DFT results

Calculations on ZrTiCu in No. 74 with HISS yield a density of states within about 0.2 eV of the Fermi level of 1.071 states/eV per atom.
Calculations on Hg2GeTe4 in I-42m with MACE-MPA-0 (machine-learned potential) yield a lowest optical phonon at the zone centre (negative if imaginary) of 34.86 cm⁻¹.
Calculations on CuYTe2 in No. 122 with HISS yield a calculated smallest direct gap of 2.482 eV.
Calculations on Zn3S2Se in No. 119 (-1.5% (100) biaxial strain) with r²SCAN0 yield a calculated smallest direct gap of 3.956 eV.
With GAM, we obtain for MgZrNi2 in No. 123 (remark: without LO-TO splitting) a top optical phonon of 300 cm-1.
Calculations on Zn3Ag3Al2 in P-62m with optB88-vdW (remark: doubtful: it includes the strain energy of another functional's geometry) yield an energy of formation of 0.04 eV/atom.
With rev-vdW-DF2, we obtain for Li3Cl2At in Imm2 (+2.4% biaxial strain in the (001) plane) a volume of 24.5 Å³/atom.
With mTASK, we obtain for In2S2Se in No. 44 a calculated band gap of 1.77 eV.